Simulation summary

crystal & symmetry & case & theory & remark & result \\
\hline
cubic Ba₂TiRuO₆ & Fm3̄m, #225 & - & r²SCAN & - & formation energy -2.7 eV/atom \\
trigonal ZrOsAs & P31m, #157 & antimony dopant on an arsenic site (Sb(As)) (next to 6 Os and 3 Zr), site fraction 1/9 & rSCAN & doubtful: the cells may differ in a second way, such as a distortion that only some of them made, so their differences needn't come from the stated change & density of states within about 0.4 eV of the Fermi level 0.424 states/eV per atom \\
orthorhombic LaRh₂P₂ & Cmme, #67 & hafnium dopant on a lanthanum site (Hf(La)), site fraction 1/6 & PBEsol & - & density of states within about 0.4 eV of the Fermi level 0.490 states/eV per atom \\
L10 AuCu & P4/mmm & In substituting for Au, 1 in 16 & HSE06 & doubtful: it relaxed to a cell whose proportions differ from the given one's by over 8% & substitution energy -0.1 eV \\
Mn2PtNi9 & P-3m1 & - & PBEsol & - & lattice constant a 5.011 Å; lattice constant c 6.142 Å; density 10.36 g/cm³; mean distance to the nearest neighbour 2.481 Å; shortest distance between two atoms 2.469 Å \\
monoclinic Cu₂CoCrO₄ & C2/m, #12 & nitrogen dopant on an oxygen site (N(O)) (next to 3 Co and 1 Cu), site fraction 1/16 & HSE06 & doubtful & theoretical widest gap near the Fermi level 1.817 eV; net spin moment of the cell 1 μB \\
trigonal Na₉TaV₂Te₁₂ & P3m1, #156 & - & HSE06 & - & density 4.442 g/cm³; mean distance to the nearest neighbour 2.796 Å; lattice constant a 11.30 Å; lattice constant c 6.829 Å; mean distance from V to its 4 nearest neighbours 2.498 Å; mean distance from Ta to its 4 nearest neighbours 2.615 Å \\
δ-Ni₂Al₃ & P3̄m1, #164 & - & PBEsol & - & density of states within about 0.4 eV of the Fermi level 0.285 states/eV per atom \\
tetragonal Ta₃Mo₅(100) slab & I4/mmm, #139 & 4.5 Å slab & r²SCAN & - & work function 4.5 eV \\
tetragonal Ca₂Pd₃AuSi₄ & P4̄m2, #115 & indium dopant on a gold site (In(Au)), site fraction 1/4 & r2SCAN+SOC & - & substitution energy 0.9 eV \\
reidite (ZrSiO4) & I41/a & Li substituting for Zr, 1 in 8 & PBEsol & - & net spin moment of the cell 3 μB; largest spin moment on one atom 0.228 μB \\
cubic Rb₂PtH₆(110) slab & Fm3̄m, #225 & 8.9 Å slab & rVV10 & - & ionization potential 5.7 eV \\
Nb2AlC MAX phase & P63/mmc & Cd substituting for Al, 1 in 8 & r2SCAN+SOC & doubtful: it includes the strain energy of another functional's geometry & substitution energy 1.1 eV \\
orthorhombic LuNi(010) slab & Pnma, #62 & 6.0 Å slab & PBEsol & - & surface energy 1.6 J/m2 \\
Sc4Co2Au & R-3m & (0001) surface, 21.3 Å film & r²SCAN & - & surface energy 1.3 J/m2 \\
orthorhombic strontium iodide & Pbca, #61 & tellurium dopant on an iodine site (Te(I)) (3-fold site), site fraction 1/16 & PBEsol & - & net spin moment of the cell 1 μB \\
hexagonal WRu₅(101̄0) slab & P6̄2m, #189 & 4.1 Å slab & HSE06 & - & density of states within about 0.2 eV of the Fermi level 0.702 states/eV per atom \\
Ag2CrGaF8 & Cmmm & neutral F vacancy (next to 1 Cr), 24-atom cell, from the pure elements & PBEsol & - & formation energy 4.2 eV \\
SbSeO & C2 & sheet, 2 layers & rev-vdW-DF2 & - & ionization potential 5.3 eV \\
A-type yttria & P3̄m1, #164 & hydrogen dopant on an oxygen site (H(O)) (6-fold site), x_H = 3.7% & r2SCAN+rVV10 & - & net spin moment of the cell 1 μB; largest spin moment on one atom 0.098 μB \\
tetragonal Ag₂CdSiTe₄ & I4̄2m, #121 & - & HSE06 & - & theoretical smallest direct gap 1.136 eV \\
tetragonal ZrPd₁₄Bi & P4/mmm, #123 & neutral bismuth-on-palladium antisite defect (Bi(Pd)) (site 2 of 5), 32-site supercell & SOGGA & - & density of states within about 0.4 eV of the Fermi level 0.886 states/eV per atom \\
cubic Ra₂PbTeO₆ & Fm3̄m, #225 & - & r²SCAN & - & formation energy -2.1 eV/atom \\
Sc5Ru4Au & P4/mmm & - & r2SCAN+SOC & doubtful: it includes the strain energy of another functional's geometry & formation energy -0.7 eV/atom \\
trigonal WTiMo₂S₈ & P3m1, #156 & chromium dopant on a molybdenum site (Cr(Mo)) (site 1 of 2), site fraction 1/6 & HSE06+D3(BJ) & - & substitution energy 1.9 eV \\
monoclinic In₂ZrTe₃ & C2/m, #12 & - & r²SCAN & - & lattice constant a 7.591 Å; lattice constant b 13.03 Å; lattice constant c 8.122 Å; density 6.103 g/cm³; mean distance to the nearest neighbour 3.035 Å; β of the conventional cell 107.6 ° \\
orthorhombic SrSn₂Te₃(110) slab & Pmc2₁, #26 & 4.0 Å slab & HSE06 & - & theoretical smallest direct gap 1.825 eV \\
tetragonal ordered La₇In₀.₅Al₀.₅ & P4/mmm, #123 & neutral aluminum self-interstitial (Alᵢ), 32-atom host supercell, chemical potentials taken from the elemental phases & HSE06 & doubtful: it includes the strain energy of another functional's geometry & formation energy -0.6 eV \\
tetragonal CaZr₄Zn₅ & P4/mmm, #123 & - & r²SCAN & - & theoretical band gap 0.0 eV \\
Y2AuZn & Fm-3m & (110) surface, 10.0 Å film & r²SCAN & - & work function 3.5 eV \\
tetragonal V₄Ru₄Ni₅(100) slab & I4/m, #87 & 9.2 Å slab & r²SCAN & - & theoretical band gap 0.0 eV \\
tetragonal ordered Ga₀.₄Al₀.₆N(001) slab & I4/mmm, #139 & 10.3 Å slab & BLYP & doubtful: it includes the strain energy of another functional's geometry & surface energy 0.8 J/m2 \\